DFT results

r²SCAN+rVV10//rev-vdW-DF2 run on CH3Cl on the Al-terminated (10-11) surface of Ni2Al3 (remark: the same calculation in rev-vdW-DF2 missed its lab check on binding energies) finished: Gibbs free energy change on adsorption (harmonic) at 200 °C and 10 Pa = 0.55 eV, Gibbs free energy change on adsorption (harmonic) at 300 °C and 10 Pa = 0.76 eV, Gibbs free energy change on adsorption (harmonic) at 400 °C and 10 Pa = 0.96 eV
rev-vdW-DF2 run on AlHI2 on the Al-terminated (100) surface of NiAl (remark: this method missed its lab check on binding energies) finished: Gibbs free energy change on adsorption (harmonic) at 200 °C and 10 Pa = -1.59 eV, Gibbs free energy change on adsorption (harmonic) at 300 °C and 10 Pa = -1.32 eV, Gibbs free energy change on adsorption (harmonic) at 400 °C and 10 Pa = -1.06 eV
optB88-vdW//rev-vdW-DF2 run on SiI3CH2CHCH2 adsorbed on Co/Si-terminated CoSi2(110) (remark: the same calculation in rev-vdW-DF2 missed its lab check on binding energies) finished: Gibbs free energy change on adsorption (harmonic) at 200 °C and 10 Pa = -0.19 eV, Gibbs free energy change on adsorption (harmonic) at 300 °C and 10 Pa = 0.15 eV, Gibbs free energy change on adsorption (harmonic) at 400 °C and 10 Pa = 0.48 eV
r²SCAN+rVV10//rev-vdW-DF2 run on SiCl2F2 on (010)-oriented NiSi with a mixed Ni/Si terminating layer (crystal axes chosen so that b < a < c) (remark: the same calculation in rev-vdW-DF2 missed its lab check on binding energies) finished: Gibbs free energy change on adsorption (harmonic) at 200 °C and 10 Pa = 0.82 eV, Gibbs free energy change on adsorption (harmonic) at 300 °C and 10 Pa = 1.05 eV, Gibbs free energy change on adsorption (harmonic) at 400 °C and 10 Pa = 1.29 eV
RPBE//rev-vdW-DF2 run on ZrF3/D0_23-ZrAl3(110) (Al-terminated) (remark: the same calculation in rev-vdW-DF2 missed its lab check on binding energies) finished: Gibbs free energy change on adsorption (harmonic) at 200 °C and 10 Pa = -0.54 eV, Gibbs free energy change on adsorption (harmonic) at 300 °C and 10 Pa = -0.26 eV, Gibbs free energy change on adsorption (harmonic) at 400 °C and 10 Pa = 0.02 eV
optB88-vdW//rev-vdW-DF2 run on Ru(chd)(CO)3 adsorbed on Al/Ru-terminated RuAl(110), chd: 1,3-cyclohexadiene (remark: the same calculation in rev-vdW-DF2 missed its lab check on binding energies) finished: Gibbs free energy change on adsorption (harmonic) at 200 °C and 10 Pa = -1.94 eV, Gibbs free energy change on adsorption (harmonic) at 300 °C and 10 Pa = -1.60 eV, Gibbs free energy change on adsorption (harmonic) at 400 °C and 10 Pa = -1.27 eV
optB88-vdW//rev-vdW-DF2 run on AlI3 adsorbed on Al/Cu-terminated η2-CuAl(001) (axes b < c < a) (remark: the same calculation in rev-vdW-DF2 missed its lab check on binding energies) finished: Gibbs free energy change on adsorption (harmonic) at 200 °C and 10 Pa = -1.26 eV, Gibbs free energy change on adsorption (harmonic) at 300 °C and 10 Pa = -0.99 eV, Gibbs free energy change on adsorption (harmonic) at 400 °C and 10 Pa = -0.73 eV
optB88-vdW//rev-vdW-DF2 run on Si2Cl6 on the Sc/Si-terminated ScSi(010) surface (c < a < b setting) (remark: the same calculation in rev-vdW-DF2 missed its lab check on binding energies; some starts fell apart, so it may be short-lived) finished: Gibbs free energy change on adsorption (harmonic) at 200 °C and 10 Pa = -2.73 eV, Gibbs free energy change on adsorption (harmonic) at 300 °C and 10 Pa = -2.47 eV, Gibbs free energy change on adsorption (harmonic) at 400 °C and 10 Pa = -2.21 eV
r²SCAN+rVV10//rev-vdW-DF2 run on SiBr2/HfSi(210) (Si termination, lattice parameters b < c < a) (remark: the same calculation in rev-vdW-DF2 missed its lab check on binding energies; some starts fell apart, so it may be short-lived) finished: Gibbs free energy change on adsorption (harmonic) at 200 °C and 10 Pa = -1.77 eV, Gibbs free energy change on adsorption (harmonic) at 300 °C and 10 Pa = -1.51 eV, Gibbs free energy change on adsorption (harmonic) at 400 °C and 10 Pa = -1.25 eV
rev-vdW-DF2 run on Ti(CH3)2Cp2 adsorbed on Si/Ti-terminated C54-TiSi2(131) (axes a < b < c) (remark: this method missed its lab check on binding energies) finished: Gibbs free energy change on adsorption (harmonic) at 200 °C and 10 Pa = -0.48 eV, Gibbs free energy change on adsorption (harmonic) at 300 °C and 10 Pa = -0.20 eV, Gibbs free energy change on adsorption (harmonic) at 400 °C and 10 Pa = 0.08 eV
optB88-vdW//rev-vdW-DF2 run on Mo(C6H6)2/Mo(111) (remark: the same calculation in rev-vdW-DF2 missed its lab check on binding energies) finished: Gibbs free energy change on adsorption (harmonic) at 200 °C and 10 Pa = -0.19 eV, Gibbs free energy change on adsorption (harmonic) at 300 °C and 10 Pa = 0.07 eV